We ran rev-vdW-DF2 on Li2Nb4O11 (lithium niobium oxide) (C2/m) (remark: doubtful) and found that its harmonic mean of the directional hole effective masses is 2.284 m_0.